Computed values

Task: estimate the r2SCAN result for AgIrO4 (P-1).
Answer: 4d-projected electron count per Ag site in the occupied bands 9.6, centroid of the occupied Ag 4d PDOS (E_F = 0) -2.85 eV, 5d-projected electron count per Ir site in the occupied bands 6.3, centroid of the occupied Ir 5d PDOS (E_F = 0) -4.67 eV, 2p-projected electron count per O site in the occupied bands 4.7 and centroid of the occupied O 2p PDOS (E_F = 0) -4.54 eV

Task: estimate the r2SCAN+rVV10 shifted to the HSE06 gap result for AgCdInS3 (Cm).
Answer: calculated absorption onset energy minus bandgap 0.10 eV, direct-transition absorption onset at α = 10 × 10⁴ cm⁻¹ 3.12 eV, direct absorption coefficient at 589 nm 5.4 per μm and ideal solar conversion efficiency of a 0.5 micron thick PV cell without phonon-assisted absorption 28.6 %

Task: estimate the r2SCAN result for Ni8RhTe8 (Fm-3m).
Answer: bulk modulus B_0 90 GPa

Q: What does r2SCAN give for ScPd9Al2 (P4/mmm)?
A: The average partial charge on scandium by Bader partitioning is 1.66 e, the average partial charge on palladium by Bader partitioning is -0.57 e and the average partial charge on aluminum by Bader partitioning is 1.71 e.

Task: estimate the HSE06 result for C20H19Br (Pc).
Answer: calculated minimum direct band gap 3.85 eV and calculated band gap including spin-orbit coupling 3.83 eV

Q: What does r2SCAN give for Ca8AuSn2 (C2/m)?
A: The V/N is 32.0 Å3/atom.

Q: What does r2SCAN+U give for Ba3ScPu2O9 (P3m1)?
A: The total spin magnetic moment with spin-orbit coupling is 0.99 μB per formula unit.

Task: estimate the r2SCAN result for Nd3CuSiS7 (P63).
Answer: 5d-projected electron count per Nd site in the occupied bands 1.8, 3d-projected electron count per Cu site in the occupied bands 9.7, mean energy of the filled copper 3d states measured from the valence band edge -1.62 eV, 3p-projected electron count per Si site in the occupied bands 2.2, 3p-projected electron count per S site in the occupied bands 4.7 and mean energy of the filled sulfur 3p states measured from the valence band edge -2.61 eV

Q: What does r2SCAN give for Y6ZnSe5 (C2/m)?
A: The Y–Zn nearest-neighbor distance is 2.80 Å and the Y–Se nearest-neighbor distance is 2.90 Å.

Task: estimate the r2SCAN+rVV10 result for Mg4MnSe5 (I-4).
Answer: E above hull 31 meV per atom, cohesive energy E_c 3.76 eV/atom and volumetric mass density 3.52 g/cc

Q: What does r2SCAN give for Sr11Mg2Si10 (C2/m)?
A: The J_s is 0.016 T and the spin polarization at E_F is -22 %.

Q: What does r2SCAN+rVV10 give for Li3Tl3CdCl8 (R-3m)?
A: The energy separation between the two highest valence bands is 0.33 eV.

Task: estimate the r2SCAN result for Rh4IrZn (Pmmm).
Answer: Im ε_inter at ħω = 3 eV 15 and Im ε_inter at ħω = 5 eV 4.8

Q: What does r2SCAN give for tin-119 Mössbauer spectra of full-Heusler ScPd2Sn?
A: The tin isomer shift referenced to SnO2 or CaSnO3 is 1.42 mm/s and the ΔE_Q(Sn) is 0.00 mm/s.

Q: What does r2SCAN give for MgPt2Cu (I4/mmm)?
A: The maximum ρλ over the transport axes is 11.1 ×10⁻¹⁶ Ω m².

Task: estimate the r2SCAN result for RhAl5 (I4/mcm).
Answer: real part of the dielectric function at 633 nm 6.9 and imaginary relative permittivity (2nk) at 633 nm 29

Q: What does r2SCAN+U give for Sr2V3O8(OH) (P21/m)?
A: The shear modulus of elasticity is 40.8 GPa, the Young's modulus is 106 GPa, the Poisson's ratio ν is 0.30, the volumetric mass density is 4.15 g/cc, the K is 88.9 GPa and the Ranganathan–Ostoja-Starzewski anisotropy index is 0.51.

Task: estimate the r2SCAN result for La2OS2 (P21/c).
Answer: shear modulus of elasticity 36.0 GPa, Young's modulus 94.0 GPa, Poisson's ratio ν 0.31, volumetric mass density 5.22 g/cc, K 80.4 GPa and Ranganathan–Ostoja-Starzewski anisotropy index 0.27

Q: What does r2SCAN+rVV10 give for C5H9N3O (P21/c)?
A: The Bader volume averaged over C sites is 8.7 Å^3, the Bader volume averaged over H sites is 4.9 Å^3, the Bader volume averaged over O sites is 16.3 Å^3 and the Bader volume averaged over N sites is 13.1 Å^3.

Task: estimate the r2SCAN result for YCoAl2 (Cmcm).
Answer: plasma frequency 3.62 eV, rms Fermi velocity ⟨v_F²⟩^(1/2) 3.46 ×10⁵ m/s, ρλ 13.7 ×10⁻¹⁶ Ω m², smallest principal plasma frequency 2.94 eV, largest intraband plasma frequency 4.21 eV and product of resistivity and electron mean free path along the most favourable axis 10.6 ×10⁻¹⁶ Ω m²

Q: What does r2SCAN give for Ra2CePtO6 (Fm-3m)?
A: The energy separation between the two highest valence bands is 0.00 eV.

Task: estimate the HSE06 result for Li8MnO6 (R-3).
Answer: calculated energy gap 3.71 eV

Task: estimate the r2SCAN result for ScZrCu3 (C2/m).
Answer: V/N 16.1 Å3/atom

Q: What does r2SCAN give for Ti12Sn3Sb (Pmmm)?
A: The nearest-neighbour spacing d(Ti–Ti) is 2.61 Å, the Ti–Sb nearest-neighbor distance is 2.94 Å and the Ti–Sn nearest-neighbor distance is 2.94 Å.

Q: What does r2SCAN give for BaGeF6 (barium hexafluorogermanate) (R-3)?
A: The E above hull is 0.0 meV per atom, the cohesive energy E_c is 4.77 eV/atom and the volumetric mass density is 4.93 g/cc.
Measurements on BaGeF6 (R-3m) find a density of 4.56 g/cm³.

Q: What does r2SCAN+U give for Mg2TaMoO6 (P21/m)?
A: The Néel temperature T_N is 28 K, the T_ord (mean field) is 51 K, the paramagnetic Curie–Weiss temperature is -50 K, the bandwidth of spin-wave excitations is 9.0 meV, the max. magnon speed is 5.3 km/s and the lowest magnon velocity is 1.1 km/s.

Task: estimate the r2SCAN result for SrAgO2 (C2/m).
Answer: energy separation between the two highest valence bands 0.61 eV

Task: estimate the r2SCAN+rVV10 result for Cs2Ag2SnTe4 (Fmm2).
Answer: energy separation between the two highest valence bands 0.18 eV

Q: What does r2SCAN+U+rVV10 give for CdI2-type vanadium dichloride (P-3m1)?
A: The paramagnetic Curie–Weiss temperature is -221 K.
Experimentally, it has a Curie-Weiss temperature of -437 K (CdI2 type, magnetic susceptibility).

Q: What does r2SCAN give for LaYRh4 (F-43m)?
A: The plasma frequency is 3.41 eV, the rms Fermi velocity ⟨v_F²⟩^(1/2) is 4.18 ×10⁵ m/s and the ρλ is 18.2 ×10⁻¹⁶ Ω m².

Task: estimate the r2SCAN result for SrMg (Pm-3m).
Answer: elastic tensor component C11 27.6 GPa, elastic tensor component C12 17.0 GPa and elastic tensor component C44 20.9 GPa

Q: What does r2SCAN+rVV10 give for La6Ir2Te3Se (C2/m)?
A: The 5d-projected electron count per La site in the occupied bands is 2.0, the centroid of the occupied La 5d PDOS (E_F = 0) is -2.88 eV, the 4f-projected electron count per La site in the occupied bands is 0.2, the centroid of the occupied La 4f PDOS (E_F = 0) is -2.41 eV, the 5d-projected electron count per Ir site in the occupied bands is 8.0 and the centroid of the occupied Ir 5d PDOS (E_F = 0) is -2.71 eV.